With GGA-PBEsol, we obtain for the (100) surface of BiMnO3 in Pnma (5.6 Å film) a highest spin moment of any atom of 3.152 μB.
With PBEsol+SOC, we obtain for K3CrO8 in I-42m a highest spin moment of any atom of 1.097 μB and a maximum absolute site-resolved orbital moment m_orb of 0.029 μB.
With GGA-PBEsol, we obtain for Ba4MnTaO8 in Cmmm a highest spin moment of any atom of 3.558 μB.
With r²SCAN, we obtain for MnSb2S4 in P-1 (remark: not the ground state) a highest spin moment of any atom of 4.453 μB.
With HSE, we obtain for Y3RhO7 in C2221 a highest spin moment of any atom of 1.260 μB.
With HSE, we obtain for FeN4 in P-1 a highest spin moment of any atom of 0.001 μB.
With HISS, we obtain for ScCrO3(001) surface in Pnma (7.5 Å film) (remark: not the ground state) a highest spin moment of any atom of 2.591 μB.
Calculations on Zr at the Y position in double perovskite Ba2YOsO6 (1 in 4) with revPBE0 (remark: not the ground state; doubtful: differences from other cells or methods may come from unequal k-meshes, smearings or other settings) yield a highest spin moment of any atom of 1.934 μB.
Calculations on Sc2V2O7 in C2/m with PBEsol+SOC yield a highest spin moment of any atom of 0.959 μB and a maximum absolute site-resolved orbital moment m_orb of 0.022 μB.
Calculations on Zn16CS15 in P3m1 with mBEEF (remark: doubtful: the moment doesn't fit the electron count, so bands are partly filled on this k-mesh) yield a highest spin moment of any atom of 0.556 μB.
Calculations on CuMoO4-III(001) surface in P-1 (5.8 Å film) with GGA-PBEsol (remark: not the ground state; doubtful: two programs disagree under PBEsol) yield a highest spin moment of any atom of 0.527 μB.
With PBEsol+SOC, we obtain for elpasolite K2NaFeF6 a highest spin moment of any atom of 4.141 μB and a maximum absolute site-resolved orbital moment m_orb of 0.014 μB.